Simulation summary

compound; space group; system; functional; remark; result
Ni2In-type Mn2Sn; P63/mmc; -1% uniaxial strain along [1-100]; PBE; -; "density of electronic states g(E) within roughly 0.2 eV on either side of the Fermi level 0.633 states/eV per atom; electron spin polarization in an energy window around E_F -6.18 %; maximum local spin moment 3.018 Bohr magnetons; strain energy E_s 0.684 meV per atom; uniaxial stress (+ tensile, − compressive) -1.351 GPa"
NbWS4; P-6m2; -; PBE; -; density of electronic states g(E) within roughly 0.2 eV on either side of the Fermi level 0.451 states/eV per atom
NbZrBa2O6; P4/mmm; uniaxial strain ∥ [001]: -4.5%; revPBE; -; "density of electronic states g(E) within roughly 0.2 eV on either side of the Fermi level 0.213 states/eV per atom; strain energy E_s 26.72 meV per atom; uniaxial stress (+ tensile, − compressive) -13.69 GPa"
In2CTe; R-3m; -; PBEsol; -; "density of electronic states g(E) within roughly 0.2 eV on either side of the Fermi level 0.350 states/eV per atom; average Fermi velocity 7.882 10⁵ m/s"
TiHfN2; P4/mmm; under 2.5 GPa; PBEsol; -; "density of electronic states g(E) within roughly 0.2 eV on either side of the Fermi level 0.387 states/eV per atom; average Fermi velocity 7.753 10⁵ m/s"
Ru2SrBaO6; Amm2; +0.5% (010) biaxial strain; PBE; -; "density of electronic states g(E) within roughly 0.2 eV on either side of the Fermi level 0.680 states/eV per atom; strain energy E_s 0.747 meV per atom; average in-plane stress (tensile positive) 1.675 GPa"
hexagonal close-packed Tm; -; -; PBE; doubtful: the result may have an error that comes from the set-up or the analysis; "density of electronic states g(E) within roughly 0.2 eV on either side of the Fermi level 10.67 states/eV per atom; average Fermi velocity 0.351 10⁵ m/s; electron spin polarization in an energy window around E_F -92.40 %"
Cr3NiSb4; P-3m1; -; PBEsol; -; "density of electronic states g(E) within roughly 0.2 eV on either side of the Fermi level 0.735 states/eV per atom; electron spin polarization in an energy window around E_F -8.61 %; maximum local spin moment 2.724 Bohr magnetons"